First-principles data

rutile TiO2, Pt-for-Ti substitution (PtTi), charge -1, spin 1/2, about D2h symmetry / HSE06 / total oxygen spin population: 0.11 electrons / total platinum spin population: 0.46 electrons / total titanium spin population: 0.43 electrons
monoclinic ZrO2 (P21/c), Tc on Zr's site, charge -1, spin 1, about C1 symmetry / PBEsol on HSE06 geometries / total oxygen spin population: 0.34 electrons / total technetium spin population: 1.62 electrons / total zirconium spin population: 0.03 electrons
alpha-quartz SiO2 (P3_221), Tc-for-Si substitution (TcSi), q = 0, S = 1/2, approximately C2 symmetry / r2SCAN on HSE06 geometries (remark: the ground state is unsure) / total oxygen spin population: 0.23 electrons / total silicon spin population: 0.02 electrons / total technetium spin population: 0.74 electrons
tetragonal SrTiO3, Tc-for-Ti substitution (TcTi), charge state +1, total spin 1, approximate point group C1 / PBEsol on HSE06 geometries (remark: some of the distortion may be the host's own) / total oxygen spin population: 0.57 electrons / total strontium spin population: 0.02 electrons / total technetium spin population: 1.20 electrons / total titanium spin population: 0.21 electrons